O dangling bond (backed by two Hf) near the interface of amorphous HfO2 on monolayer WSe2, 1.0 Å into the a-HfO2 from interface 2 by r²SCAN+rVV10 (remark: one site in one model; shallow levels aren't counted; a metastable neutral radical may be missing) => stable charge across the gap of monolayer WSe2 -1 e